DFT results

* rhombohedral CaNbO₃ (space group R3c, no. 161), Na substituting for Ca (Na_Ca), 1 in 6: HSE near-Fermi-level density of states (DOS, window half-width ≈ 0.4 eV) 0.231 states/eV per atom
* orthorhombic ErZn₂ (space group Imma, no. 74): GGA-PBEsol atomic volume 19.2 Å3/atom